First-principles data

formula, symmetry, case, functional, remark, result
"S-substituted amorphous InGaZnO4 (7.7 O/nm² replaced, initially bare surface)", -, simulation cell with a 1.16 nm² cross-section parallel to the surface, HSE06//r²SCAN+rVV10, "a rebuilt layer, which a real surface needn't reach; one patch of a glass that a learned potential made; the slab may be too thin", "vacuum level offset between the modified and unmodified surfaces (modified minus unmodified), referenced to the bulk-like region of the slab 0.57 eV"
periclase (magnesium oxide), -, "H interstitial defect complexed with a Ga-for-Mg substitution, charge +1, spin 1/2, about C4v symmetry, nucleus: O with 1 H at 1.03 Å and 5 Mg at 1.93 to 2.18 Å, 1.03 Å from the atom with the most spin", HSE06 hybrid DFT, this charge is never the stable one, smallest-magnitude principal value of the ¹⁷O hyperfine tensor -139 MHz; oxygen-17 hyperfine interaction tensor eigenvalue with the middle absolute value -139 MHz; ¹⁷O principal hyperfine coupling constant (largest in magnitude) -225 MHz; core-polarisation term of the isotropic ¹⁷O HFCC 21.5 MHz
"β-Si3N4 (0001) face with 6.0 NH2/nm² plus 6.0 NH/nm², after 6.0/nm² of the NH2 were swapped for F", -, "one impact of a neutral 25 eV Ar atom, incident at 0° to the surface normal, trajectory 0.14 Å from H (height 0.7 Å above the top) and 0.53 Å from N (depth 0.2 Å below the top), 0 K slab, snapshot at peak projectile force", r2SCAN meta-GGA, "not checked against measurements; one trajectory, not a mean", potential energy V (zero for the slab at rest with the projectile far away) 11.62 eV
am-Ga2O3, -, "O atom (bonded to 3 Ga at 1.80 to 2.03 Å), sample 8, generated by quenching, no defect introduced", r2SCAN meta-GGA, such values missed their lab check; a learned potential made the glass, ¹⁷O quadrupolar coupling constant C_Q 4.98 MHz; EFG asymmetry parameter η 0.52
sublimation Hf2(acac)2(OiPr)6(s) → Hf2(acac)2(OiPr)6(g), -, "P-1 molecular crystal, 1 f.u. per primitive unit cell, hypothetical packing using the Zr analogue as template", PBE0-D4//rev-vdW-DF2, the same calculation in rev-vdW-DF2 missed its lab check on differences between like compounds, sublimation energy excluding zero-point and thermal contributions 135.5 kJ mol⁻¹; sublimation enthalpy ΔH_sub at 298 K 133.3 kJ mol⁻¹; DFT-D4 dispersion term in the electronic sublimation energy 168.6 kJ mol⁻¹
Si(110):H (1 H per top Si) + 3.2 HF/nm², -, "recoil ejection of H from the surface, outward normal impulse on the hydrogen atom, bound to 1 surface silicon atom and recessed 0.03 Å from the highest atom, recoil energy 4.369 eV, one trajectory in a 1.25 nm² cell at 0 K", r²SCAN molecular dynamics, -, potential energy gained by the system at time 1.92 fs 0.82 eV; potential energy gained by the system at time 4.2 fs 2.17 eV; potential energy gained by the system at time 7.23 fs 3.14 eV; potential energy gained by the system at time 11.25 fs 3.56 eV; potential energy gained by the system at time 18.03 fs 3.83 eV
an Al vacancy near the interface of Si3N4 on the polar faces of Al0.25Ga0.75N, -, "1.4 Å into the Al0.25Ga0.75N from interface 2, the N face, (000-1), of Al0.25Ga0.75N against Si3N4, at a site bonded to 4 N, Fermi level at the VBM of Al0.25Ga0.75N, against fcc Al", r2SCAN meta-GGA, one site in one model; includes a wider rearrangement of the stack; a broken-symmetry spin state; not checked against measurements, defect formation energy in charge state 0 8.54 eV
wurtzite zinc oxide, "P63mc, No. 186", "Si-for-Zn substitution complexed with an Ag-for-Zn substitution, charge +2, C1 symmetry, local vibrational mode: the 2nd highest of 4", HSE06 at r²SCAN's lattice, "its lab check passed, but had no case like this", harmonic vibrational frequency 839 cm⁻¹